Cu₂ZnSnTe₂Se₂ [Fmm2] by r2SCAN+rVV10 -> B0 60 GPa
FrSc(CO3)2 [C2/c] by r2SCAN shifted to the HSE06 gap -> long-wavelength limit of the optical refractive index n∞ 1.68, optical dielectric constant 2.83, refractive index n (λ = 589 nm) 1.70, optical birefringence (λ → ∞) 0.100, birefringence Δn at 589 nm 0.106, constringence 49
Ba₂Ni₂US₅ [C2/m] by DFT (r2SCAN) -> Fermi-level DOS including spin-orbit effects 0.25 per eV per atom
Rh2FeSn [Fm-3m] by DFT (r2SCAN) -> logarithmic volume derivative of the magnetic moment 0.69, bulk modulus 193 GPa
CrRuAs [P-62m] by DFT (r2SCAN) -> magnetization M 0.00 μ_B/atom
TlNiRu₂O₈ [C2/m] by r2SCAN+U -> average Tl Bader charge 0.92 e, average Ni Bader charge 1.43 e, average Ru Bader charge 2.19 e, average O Bader charge -0.84 e
BaFeSn₃ [I4mm] by DFT (r2SCAN) -> mean Bader atomic volume of barium 27.4 Å^3, mean Bader atomic volume of iron 18.0 Å^3, mean Bader atomic volume of tin 29.9 Å^3
La₆SiSb₂Se₃ [C2/m] by r2SCAN+rVV10 -> L* (CIELAB colour) 62, CIELAB a* -2, CIE b* -2, CIE 1976 a,b chroma 3
AgC2N3 [Pnma] by r2SCAN+rVV10 -> average Ag Bader charge 0.69 e, average C Bader charge 1.82 e, average N Bader charge -1.44 e
TiMnAs₂ [P-3m1] by DFT (r2SCAN) -> C_abs/V of a small sphere in water (400–700 nm) 16 μm²/μm³, C_abs/V of a small sphere in water (700–1350 nm) 6.3 μm²/μm³
In₅Ga₄ [C2/m] by DFT (r2SCAN) -> ΔHf 0.06 eV per atom
K₈TiP₄ [Fd-3m] by r2SCAN + SOC -> magnitude of the valence-band spin splitting 0.00 meV, valence-band spin-splitting constant 0.00 eV Å, spin splitting ΔCB 0.00 meV, linear spin-splitting coefficient of the conduction band 0.00 eV Å
Y₂CoIr₃P₄ [P-4m2] by DFT (r2SCAN) -> atomic volume 15.8 Å³/atom
RbMn(CN)₃ [P2₁/c] by hybrid DFT (HSE06) -> calculated minimum direct band gap 2.24 eV
K₃Ho(PO₄)₂ [P2₁/m] by DFT (r2SCAN) -> C46 0.9 GPa
Ca2Pd6P3 [P-62m] by DFT (r2SCAN) -> 4d-projected electron count per Pd site in the occupied bands 9.3, palladium 4d band centre (filled states only, Fermi level at zero) -3.44 eV, 3p-projected electron count per P site in the occupied bands 3.9, phosphorus 3p band centre (filled states only, Fermi level at zero) -4.32 eV